Simulation summary

Task: estimate the rev-vdW-DF2 result for Al(CH3CH(CH2)CH3)Br2 adsorbed on Al-terminated Al3Ta(110).
Answer: shortest bond from adsorbate Al to surface Ta 2.81 Å, shortest bond from adsorbate Al to surface Al 3.01 Å, shortest bond from adsorbate Br to surface Al 2.51 Å, longest Al-Br bond length within the adsorbate 2.60 Å, Al-C bond length within the adsorbate 2.00 Å and C-C bond length within the adsorbate 1.53 Å